The (100) surface of VCr7 (space group I4/mmm) (4.0 Å film) was studied in DFT (LDA), where its density of states within about 0.2 eV of the Fermi level equals 1.284 states/eV per atom.

A (10-10) slab of HgBi<sub>2</sub> intermetallic (space group P-3m1) (thickness t = 11.7 Å) was studied in v2-sregTM, where its density of states within about 0.2 eV of the Fermi level equals 0.515 states/eV per atom.